Simulation summary

GGA-PBEsol predicts that a cubic PbF2(111) slab (6.8-Å-thick slab) has a ⟨dNN⟩ of 2.410 Å, an extent of the slab's atomic coordinates along the surface normal of 4.623 Å and a min. internuclear distance of 2.370 Å.
GGA-PBEsol gives a Ga1 Lu1 O3(001) slab [C2/m] (11.9-Å-thick slab) a ⟨dNN⟩ of 1.899 Å, an extent of the slab's atomic coordinates along the surface normal of 10.74 Å and a min. internuclear distance of 1.791 Å.